formula	symmetry	case	method	remark	result
ZrSi2N4	P21/m	-	GFN1-xTB (tight binding)	-	V/N 13 Å^3/atom
ZrTiSi2O8	P1, #1	-	PBE	doubtful: it includes the strain energy of another functional's geometry	enthalpy of mixing ΔH_mix from the C2 end members TiSiO4 and ZrSiO4 3.780 meV per atom
delta-AuSn	P63/mmc	(10-10) surface, 11.3 Å film	LDA	-	density of states N(E) averaged over approximately EF ± 0.2 eV 0.509 states/eV per atom
NiAg2Cu2Al5 (010)	Cm, #8	film thickness 4.1 Å	MACE-MPA-0 (machine-learned potential)	-	specific surface energy 1.0 J/m²
MoP2 (010)	Cmc21, #36	film thickness 22.3 Å	PBE	-	density of states N(E) averaged over approximately EF ± 0.2 eV 0.214 states/eV per atom
HfTiO4	Pmn21	(100) surface, 7.8 Å film	PBEsol	-	E_vac − E_CBM 3.6 eV
Li6SbAs	Amm2, #38	-	PBEsol	-	V/N 18 Å^3/atom
MgHgZnTe3	P3m1	(11-20) surface, 6.7 Å film	PBE+D3	-	valence band maximum below the vacuum level 5.2 eV
SnGeO4	Pc	Al substituting for Ge, 1 in 4	PBEsol	-	total spin moment per cell 1 Bohr magnetons; max. atomic spin moment ms 0.243 Bohr magnetons
SnSiO4 (100)	P-421m, #113	film thickness 8.9 Å	PBEsol	-	mean nearest-neighbour distance 1.793 Å; slab thickness between the outermost nuclei 8.755 Å; minimum interatomic distance 1.675 Å
half-Heusler ScPdSb	-	-	BLYP	-	theoretical smallest valence-to-conduction band gap at the same k-point 1.212 eV
Be3ZnSTeSe2	Cm	(010) surface, 3.8 Å film	PBEsol	-	E_vac − E_CBM 3.8 eV